We ran DFT-r2SCAN on ScMn2Al (space group P4mm, No. 99) and found that its enthalpy of formation is -0.23 eV/atom.
We ran r2SCAN+rVV10 on U3ScSb5 (space group P6_3/mcm, No. 193) and found that its enthalpy of formation is -0.77 eV/atom.
We ran r2SCAN+rVV10 on Ba2CeZnS5 (space group Cmc21) and found that its enthalpy of formation is -2.01 eV/atom.
We ran r2SCAN+U on KNa2PuCl6 (space group R3, No. 146) and found that its enthalpy of formation is -2.26 eV/atom.
When TiNb2Mo3 (space group Cmmm, No. 65) is calculated with DFT-r2SCAN, the enthalpy of formation is -0.09 eV/atom.
When CoPd5Pt6 (space group Immm, No. 71) is calculated with DFT-r2SCAN, the enthalpy of formation is -0.06 eV/atom.
We ran r2SCAN+U on Mg3FeSi2O8 (space group Pmc2_1, No. 26) and found that its enthalpy of formation is -2.92 eV/atom.
We ran DFT-r2SCAN on W5Cr (space group Cmmm) and found that its enthalpy of formation is 0.09 eV/atom.
When Rb4Nb2Si8O23 (space group P-1, No. 2) is calculated with DFT-r2SCAN, the enthalpy of formation is -2.92 eV/atom.
When ScCuGa2 (space group Pnma, No. 62) is calculated with DFT-r2SCAN, the enthalpy of formation is -0.51 eV/atom.
When CsCdBr2F (space group P4/mmm, No. 123) is calculated with r2SCAN+rVV10, the enthalpy of formation is -1.87 eV/atom.
When ZrTiMn4 (space group C2/m) is calculated with DFT-r2SCAN, the enthalpy of formation is -0.14 eV/atom.
We ran DFT-r2SCAN on Hf6MnGe2 (space group P-62m, No. 189) and found that its enthalpy of formation is -0.45 eV/atom.
We ran DFT-r2SCAN on BaPdGa (space group C2/m, No. 12) and found that its enthalpy of formation is -0.68 eV/atom.
When HfMnGa2 (space group P4/mmm, No. 123) is calculated with DFT-r2SCAN, the enthalpy of formation is -0.38 eV/atom.
We ran DFT-r2SCAN on copper(I) sulfate (space group C2/c, No. 15) and found that its enthalpy of formation is -0.94 eV/atom. Experiment gives Cu2SO4 (Fddd) a formation enthalpy of -748 kJ/mol (298.15 K).
When Pt5AuZn2 (space group Pbam, No. 55) is calculated with DFT-r2SCAN, the enthalpy of formation is -0.31 eV/atom.
We ran DFT-r2SCAN on Y2Sc2Sn2C (space group I4/mmm, No. 139) and found that its enthalpy of formation is -0.97 eV/atom.
When ScFeRh2 (space group Fm-3m, No. 225) is calculated with DFT-r2SCAN, the enthalpy of formation is -0.61 eV/atom.
We ran DFT-r2SCAN on YNiZn (space group P-62m, No. 189) and found that its enthalpy of formation is -0.42 eV/atom.
We ran DFT-r2SCAN on La2Ag6Al3 (space group P-62m, No. 189) and found that its enthalpy of formation is -0.25 eV/atom.
When Li2PaTi2S6 (space group C2/m, No. 12) is calculated with DFT-r2SCAN, the enthalpy of formation is -1.68 eV/atom.
We ran r2SCAN+rVV10 on C15H14N2O3 (space group C2/c, No. 15) and found that its enthalpy of formation is -0.17 eV/atom.
We ran DFT-r2SCAN on Nb6MnRh (space group I4/mmm) and found that its enthalpy of formation is -0.10 eV/atom.